ωB97X-D3(BJ) gives gaseous Ru(PF3)4 (name: tetrakis(trifluorophosphine)ruthenium) a zero-point energy of 1.201 eV.